Calculated properties

Compound	Space group	Theory	Result
AgCuZnGeS4	I-4	PET-MAD-S 1.6 (machine-learned potential)	elastic constant C$_{44}$ 32.24 GPa; Poisson's ratio from the Hill-averaged bulk and shear moduli 0.345; speed of sound (longitudinal, polycrystalline) 4.728 km/s; transverse acoustic velocity v$_{T}$ in polycrystalline form 2.302 km/s; Θ$_{D}$ (elastic) 283.7 K
SnGe3Si8	P3m1	PET-OMAD-S (machine-learned potential)	elastic constant C$_{44}$ 36.36 GPa; Poisson's ratio from the Hill-averaged bulk and shear moduli 0.266; Vickers hardness H$_{V}$ from an empirical formula 6.322 GPa; speed of sound (longitudinal, polycrystalline) 6.049 km/s; transverse acoustic velocity v$_{T}$ in polycrystalline form 3.418 km/s; Θ$_{D}$ (elastic) 405.9 K
Hf$_{2}$TiRh$_{9}$	#164	PET-OMAD-S (machine-learned potential)	elastic constant C$_{44}$ 98.59 GPa; Poisson's ratio from the Hill-averaged bulk and shear moduli 0.280; speed of sound (longitudinal, polycrystalline) 5.396 km/s; transverse acoustic velocity v$_{T}$ in polycrystalline form 2.981 km/s; Θ$_{D}$ (elastic) 406.6 K
Sn3P4	P-43m	DFT-PBEsol	elastic constant C$_{44}$ 38.30 GPa; Poisson's ratio from the Hill-averaged bulk and shear moduli 0.224; speed of sound (longitudinal, polycrystalline) 4.184 km/s; transverse acoustic velocity v$_{T}$ in polycrystalline form 2.495 km/s; Θ$_{D}$ (elastic) 284.3 K
LiBaTlSb$_{2}$	#119	PET-OMat-S (machine-learned potential)	elastic constant C$_{44}$ 3.14 GPa; Poisson's ratio from the Hill-averaged bulk and shear moduli 0.382; speed of sound (longitudinal, polycrystalline) 2.525 km/s; transverse acoustic velocity v$_{T}$ in polycrystalline form 1.102 km/s; Θ$_{D}$ (elastic) 116.5 K
CoPt$_{8}$	#139	PET-OMat-S (machine-learned potential)	elastic constant C$_{44}$ 89.18 GPa; Poisson's ratio from the Hill-averaged bulk and shear moduli 0.367; speed of sound (longitudinal, polycrystalline) 3.990 km/s; transverse acoustic velocity v$_{T}$ in polycrystalline form 1.827 km/s; Θ$_{D}$ (elastic) 247.4 K
Cs2NaNbSe4	I-42m	SevenNet-0 (machine-learned potential)	elastic constant C$_{44}$ 3.34 GPa; Poisson's ratio from the Hill-averaged bulk and shear moduli 0.335
SrRh$_{2}$P$_{2}$	#154	SevenNet-l3i5 (machine-learned potential)	elastic constant C$_{44}$ 39.17 GPa; Poisson's ratio from the Hill-averaged bulk and shear moduli 0.396; speed of sound (longitudinal, polycrystalline) 5.149 km/s; transverse acoustic velocity v$_{T}$ in polycrystalline form 2.138 km/s; Θ$_{D}$ (elastic) 270.6 K